[HSE06] A15 Mo3Si (Pm-3n), -1.5% uniaxial strain along [001] (remark: doubtful): density of states within about 0.2 eV of the Fermi level = 0.371 states/eV per atom
[r2SCAN] ordered WSi1.5Ge0.5 (Amm2, No. 38), +2.4% uniaxial strain along [100], other dimensions held: density of states within about 0.2 eV of the Fermi level = 0.086 states/eV per atom, energy relative to the unstrained cell = 10.90 meV/atom, uniaxial stress, positive in tension = 10.35 GPa
[r2SCAN] tantalum metal (Fm-3m, No. 225): density of states within about 0.2 eV of the Fermi level = 1.104 states/eV per atom, mean Fermi velocity = 5.867 10⁵ m/s, energy relative to the Cccm structure = 146.1 meV/atom
[rMS-RPBEl] Si2Ge (P63/mmc, No. 194): density of states within about 0.2 eV of the Fermi level = 0.456 states/eV per atom